Crystal, Symmetry, Case, Theory, Remark, Result
diamond (carbon), -, F on a lattice site, r²SCAN with HSE06 band edges, a lower state may be missing; a further charge may be stable, highest stable charge 1 e
dried a-SiO2 slab with a free OH coverage of 1.4 nm⁻² and strained Si exposed at the surface, -, "surface O atom (bonded to Si, and to C of the adsorbate; 0.2 Å below the adsorbate-free surface's top heavy atom) beside reacted MeCHO (inserted into a surface Si-O bond), θ = 0.69 nm⁻²", HSE06 ΔSCF on r²SCAN+rVV10 geometries, "its lab check passed, but had no case like this; one small patch, and a learned potential made the glass; the surface is metastable, as it has a lower form; other products may be lower", "core-level O 1s binding energy (from the vacuum level of the adsorbate-free surface, calibrated to one measured line) 538.14 eV; core-level O 1s binding-energy shift (relative to the substrate's own line) -0.02 eV"
asymmetric 22.6° grain boundary (13 -11 3)/(7 13 -9) (Σ13) in fluorite CoSi2, -, -, r2SCAN, not checked against measurements, grain boundary energy 1.11 J/m²
reaction Ru(dmpd)2* → Ru(CH3C(CH2)CHC(CH2)CH2)(dmpd)* + H* on Ru(10-15), -, "dmpd: 2,4-dimethylpentadienyl", rev-vdW-DF2, this method puts whole depositions too far uphill, reaction energy (each species adsorbed separately) -1.50 eV
(0001) surface of β-Si3N4 bearing 6.0 NH2 and 6.0 NH per square nanometer, -, "band of the rock of CH3 bonded to N (the 3rd highest in wavenumber of 4 such; one mode per cell) at the reacting site after the step N-H* + SiMe3(NMe2) → N-SiMe2(NMe2)* + CH4, 1.5 nm² supercell", PBEsol, such values missed their lab check in r2SCAN+rVV10; the product may have lower forms, harmonic wavenumber 1075 cm-1
clean (-111) face of HfO2 in the monoclinic phase, -, "surface Hf atom (bonded to 6 O, and to 2 F of the adsorbate; 1.3 Å below the adsorbate-free surface's top heavy atom) beside the adsorbed product of the step MoF6 → MoF5* + F*, θ = 0.76 nm⁻²", HSE06 ΔSCF on r²SCAN+rVV10 geometries, "its lab check passed, but had no case like this; its calibration, in a metal, may not carry over; the product may have lower forms; less sure for a transition metal in a compound", "core-level Hf 4f7/2 binding energy (from the vacuum level of the adsorbate-free surface, calibrated to one measured line) 21.84 eV"
amorphous TiO2 surface with an OH density of 4.1 nm⁻², -, "reaction C4H9S* → C4H8 + S* + H* at a full inhibitor layer of butanethiol (bound by BuSH + OH* → C4H9S* + H2O; 2.7 per nm²), 1.46 nm² surface unit cell", ωB97M-V//r²SCAN+rVV10, r2SCAN+rVV10 missed its lab check on layers' densities and losses; one patch of a glass that a learned potential made, activation barrier 2.53 eV
zinc-blende GaAs, F-43m, "interstitial H, charge -1", PBEsol, "from a small supercell, whose images affect the defect strongly", distance from H to Ga (the nearest Ga) 1.71 Å; stretching force constant between H and Ga (the nearest Ga) 5.0 eV/Å²; distance from H to Ga (the 2nd to 4th nearest Ga) 2.46 Å; stretching force constant between H and Ga (the 2nd to 4th nearest Ga) -0.5 eV/Å²; distance from H to As (the 3 nearest As) 2.88 Å; stretching force constant between H and As (the 3 nearest As) 0.5 eV/Å²
glassy InGaZnO4, -, "O atom (bonded to 2 In, 1 Ga and 1 Zn; 3.83 Å from the defect) at interstitial H (charge -1; as a hydroxyl; nearest metals Zn at 2.3 Å, Ga at 2.3 Å, Ga at 2.5 Å, Ga at 2.6 Å and Zn at 2.9 Å)", HSE06 on r²SCAN geometries, "such values missed their lab check; a learned potential made the glass; it may ionize in a larger cell; metals trap two of the electrons, and in HSE06 such forms are almost never as stable as charge +1; the sign means little, as η is near 1", quadrupole coupling C_Q of ¹⁷O 2.07 MHz
SiO2 on the basal planes of 4H-SiC, -, O atom (bonded to 2 Si at 1.62 to 1.63 Å with an angle of 145°; 3.5 Å from the defect's centre; 3.8 Å into the amorphous SiO2 from the interface at the Si face (0001) of 4H-SiC) at a Si dangling bond (backed by three O) (charge -1; 4.7 Å into the amorphous SiO2 from the interface at the Si face (0001) of 4H-SiC) in a stack, PBEsol ΔSCF on HSE06 geometries, atoms' shifts narrowly missed their lab check; one small model of the interface, core-level O 1s binding-energy shift (relative to the same atom without the defect) -0.91 eV; initial-state part of the O 1s shift (relative to the same atom without the defect) -0.88 eV; final-state (screening) part of the O 1s shift (relative to the same atom without the defect) -0.03 eV
4H-SiC, P63mc, "interstitial Si, net spin 1 μB at charge -1 and 0 μB at charge -2", r2SCAN, one charge is never the lowest (negative U); such values missed their lab check, "relaxation energy (charge -1, from the geometry of charge -2) 0.45 eV; Huang Rhys factor (charge -1, from the geometry of charge -2) 9.0; effective phonon energy (charge -1, along the -1/-2 configuration coordinate) 44 meV; relaxation energy (charge -2, from the geometry of charge -1) 0.44 eV; Huang Rhys factor (charge -2, from the geometry of charge -1) 8.4; effective phonon energy (charge -2, along the -1/-2 configuration coordinate) 45 meV"
amorphous InGaZnO_x (In/Ga/Zn molar ratio 4/2/3), -, "In atom (bonded to 5 O; to 6 O without the defect; 3.91 Å from the defect) at an O vacancy (charge 0; the missing O was bonded to 1 In, 1 Ga and 1 Zn; nearest metals In at 1.4 Å, Zn at 1.9 Å, Zn at 2.7 Å, Ga at 3.1 Å and In at 3.4 Å)", r2SCAN, "such values missed their lab check, which had only other elements; a learned potential made the glass", quadrupole coupling C_Q of ¹¹⁵In -237 MHz; field-gradient asymmetry η 0.75
clean (11-20) surface of InN, -, "reaction Ga (adatom) + In (top layer) → Ga (top layer) + In (adatom) (an adatom's exchange into the top layer), surface cell area 1.40 nm²", transition-state theory on r²SCAN+rVV10, not checked against measurements, "log10 of the rate constant of crossing the barrier in s⁻¹ (from an intermediate, 400 °C) 3.6; log10 of the rate constant of crossing the barrier in s⁻¹ (from an intermediate, 550 °C) 5.2; log10 of the rate constant of crossing the barrier in s⁻¹ (from an intermediate, 700 °C) 6.3"
a Ge dangling bond (backed by three Ge) near the interface of GeO2 on Ge(001), -, "0.9 Å into the Ge from interface 1, total charge 0, reaction: Ge-H + HF → Ge-F + H2", HSE06, one path at one site in one model; may include a change elsewhere in the stack; not checked against measurements, forward barrier 1.77 eV; reverse barrier 1.45 eV; reaction energy (final less initial state) 0.32 eV
the gas-phase reaction [GaMe2(OH)]2 → 2 GaMe2(OH), -, -, r²SCAN-D4//PBE0-D3(BJ), not checked against measurements, dissociation enthalpy at 298 K 178.7 kJ/mol
B4 zinc monoxide, -, "O self-interstitial, charge 0, atom: Zn with 4 O at 1.93 to 1.97 Å, 1.9 Å from the defect", r2SCAN, -, Bader charge of Zn (ground state) 1.28 e; change in the Bader charge of Zn (from the perfect crystal) 0.01 e